A surface Ti atom (bonded to 6 O; 1.5 Å below the adsorbate-free surface's top heavy atom) beside the adsorbed product of the step O-Ti(OMe)3* + H2O → O-Ti(OH)(OMe)2* + MeOH (earlier: Ti(OMe)4 monomer binds at O-H and loses OMe as MeOH) on hydroxylated anatase TiO2(001), with 4.7 terminal OH per nm² (coverage 0.78 per nm²) was studied in r²SCAN ΔSCF on r²SCAN+rVV10 geometries (remark: its lab check passed, but had no case like this; the real surface's full reconstruction is left out; its calibration, in a metal, may not carry over; the product may have lower forms; less sure for a transition metal in a compound), where its Ti 2p3/2 binding energy (referenced to the vacuum level of the adsorbate-free surface, calibrated to one measured line) equals 463.52 eV.